DFT results

| compound | symmetry | case | theory | result |
|---|---|---|---|---|
| MoAl | P4/nmm | - | PET-MAD-S 1.6 (machine-learned potential) | volume per atom 15.2 Å³/atom |
| AgRh2La2 | No. 10 | (001) in-plane biaxial strain of +2.4%, no out-of-plane cell relaxation | vdW-DF | electronic density of states near the Fermi level (within about 0.2 eV) 0.574 states/eV per atom |